With r2SCAN+rVV10, we obtain for orthorhombic AlAsGeO6 (space group Pmn21) a splitting between the lowest and next conduction bands at the conduction band minimum of 0.84 eV, a minimum splitting between the top two valence bands near the VBM of 0.15 eV, a hole effective mass in the lightest direction of 1.19 mₑ, a m_h* along the heaviest direction of 2.06 mₑ, an absolute VBM offset between spin channels of 0.00 eV and a VB1–VB2 splitting at the VBM of 0.43 eV.
Calculations on the (102) surface of SrCa2SiO5 (space group P21/c) with r²SCAN (remark: on (102), C next to Ca and Sr, H to Ca, O and Sr) yield a r2SCAN CH4* dissociation barrier of 0.86 eV, a r2SCAN activation energy for CH4 dissociation from the gas phase of 0.62 eV and an E_TS(CH4 dissociation, r²SCAN) of 0.62 eV.